Computed values

With r²SCAN, we obtain for LaSn<sub>3</sub>SiP<sub>3</sub>S<sub>12</sub> [P1] a shear modulus of elasticity of 16 GPa and a Young's modulus of 40 GPa. With r2SCAN+rVV10, we obtain for BeWN<sub>2</sub> (beryllium tungsten nitride) [P6<sub>3</sub>mc] a shear modulus of elasticity of 197 GPa and a Young's modulus of 488 GPa. With r2SCAN+rVV10, we obtain for CuTe (copper monotelluride) [P4/nmm] a shear modulus of elasticity of 15 GPa and a Young's modulus of 40 GPa. With r²SCAN, we obtain for LaYNi<sub>4</sub>As<sub>4</sub> (lanthanum yttrium nickel arsenide) [P4/mmm] a shear modulus of elasticity of 49 GPa and a Young's modulus of 127 GPa. With r²SCAN, we obtain for V<sub>4</sub>C<sub>3</sub> (vanadium carbide) [R-3m] a shear modulus of elasticity of 165 GPa and a Young's modulus of 412 GPa. Calculations on Y4PtGa12 [Im-3m] with r²SCAN yield a shear modulus of elasticity of 62 GPa and a Young's modulus of 150 GPa. Calculations on ScReC<sub>2</sub> (scandium rhenium carbide) [P6<sub>3</sub>/mmc] with r²SCAN yield a shear modulus of elasticity of 197 GPa and a Young's modulus of 482 GPa. Calculations on Pt<sub>2</sub>TiO<sub>6</sub> (platinum titanium oxide) [Pbcn] with r2SCAN+U yield a shear modulus of elasticity of 101 GPa and a Young's modulus of 265 GPa. Calculations on Li7Mg6Pd6AgSn7 [R3] with r2SCAN+rVV10 yield a shear modulus of elasticity of 39 GPa and a Young's modulus of 101 GPa. Calculations on SnGeO<sub>3</sub> [R-3] with r²SCAN yield a shear modulus of elasticity of 27 GPa and a Young's modulus of 64 GPa. Calculations on intermetallic TiRe<sub>2</sub>Al [Fm-3m] with r²SCAN yield a shear modulus of elasticity of 61 GPa and a Young's modulus of 169 GPa. Calculations on ScHfInN (scandium hafnium indium nitride) [P6<sub>3</sub>mc] with GGA-PBEsol yield a shear modulus of elasticity of 92 GPa and a Young's modulus of 223 GPa. Calculations on Mg<sub>2</sub>NiIrO<sub>6</sub> (magnesium nickel iridium oxide) [P2<sub>1</sub>/c] with r²SCAN yield a shear modulus of elasticity of 77 GPa and a Young's modulus of 199 GPa. With r²SCAN, we obtain for Ba<sub>4</sub>Si<sub>4</sub>O<sub>11</sub> [P2<sub>1</sub>] a shear modulus of elasticity of 29 GPa and a Young's modulus of 75 GPa. Calculations on Li<sub>2</sub>Ti<sub>5</sub>N<sub>6</sub> (lithium titanium nitride) [R-3m] with GGA-PBEsol yield a shear modulus of elasticity of 154 GPa and a Young's modulus of 363 GPa. With r²SCAN, we obtain for Y<sub>2</sub>GaSbO<sub>7</sub> [Imma] a shear modulus of elasticity of 104 GPa and a Young's modulus of 265 GPa. With r2SCAN+rVV10, we obtain for intermetallic LiAlSn<sub>3</sub> [P-4m2] a shear modulus of elasticity of 28 GPa and a Young's modulus of 69 GPa. Calculations on LiAgGa<sub>2</sub>Se<sub>4</sub> (lithium silver gallium selenide) [I-4] with r²SCAN yield a shear modulus of elasticity of 19 GPa and a Young's modulus of 50 GPa. With r2SCAN+rVV10, we obtain for KNaCu<sub>6</sub>S<sub>4</sub> (potassium sodium copper sulfide) [Cm] a shear modulus of elasticity of 20 GPa and a Young's modulus of 53 GPa. Calculations on GeSiP<sub>2</sub>H<sub>2</sub> [Cm] with r²SCAN yield a shear modulus of elasticity of 14 GPa and a Young's modulus of 34 GPa. Calculations on intermetallic CaPr<sub>2</sub>Ni<sub>2</sub> [P-6m2] with r²SCAN yield a shear modulus of elasticity of 13 GPa and a Young's modulus of 34 GPa. With r²SCAN, we obtain for ZnGeS2 [P3m1] a shear modulus of elasticity of 29 GPa and a Young's modulus of 74 GPa. Calculations on Y<sub>4</sub>Ir<sub>7</sub>Ge<sub>6</sub> (yttrium iridium germanide) [Im-3m] with r²SCAN yield a shear modulus of elasticity of 104 GPa and a Young's modulus of 260 GPa. Calculations on MgAl<sub>2</sub>SiAs<sub>4</sub> [I-4] with r²SCAN yield a shear modulus of elasticity of 38 GPa and a Young's modulus of 98 GPa. With r²SCAN, we obtain for Lu5Zr2TiN8 [C2/m] a shear modulus of elasticity of 166 GPa and a Young's modulus of 397 GPa. Calculations on ThPtSi<sub>3</sub> (thorium platinum silicide) [I4mm] with r²SCAN yield a shear modulus of elasticity of 62 GPa and a Young's modulus of 163 GPa. With r²SCAN, we obtain for Ba(IO<sub>3</sub>)<sub>2</sub> (barium iodate) [C2/c] a shear modulus of elasticity of 17 GPa and a Young's modulus of 41 GPa. Calculations on LiGa<sub>2</sub>Al<sub>3</sub>O<sub>8</sub> (lithium gallium aluminum oxide) [P4<sub>3</sub>32] with r²SCAN yield a shear modulus of elasticity of 117 GPa and a Young's modulus of 296 GPa. Calculations on Mo2O3 [Pbcn] with r2SCAN+U yield a shear modulus of elasticity of 71 GPa and a Young's modulus of 191 GPa. Calculations on Hf<sub>3</sub>C<sub>2</sub>N [I4/mmm] with r²SCAN yield a shear modulus of elasticity of 206 GPa and a Young's modulus of 489 GPa. Calculations on TlAgO<sub>2</sub> (thallium silver oxide) [P6<sub>3</sub>/mmc] with r2SCAN+rVV10 yield a shear modulus of elasticity of 17 GPa and a Young's modulus of 48 GPa. With r²SCAN, we obtain for intermetallic Mn<sub>2</sub>CoNi [Fm-3m] a shear modulus of elasticity of 108 GPa and a Young's modulus of 271 GPa.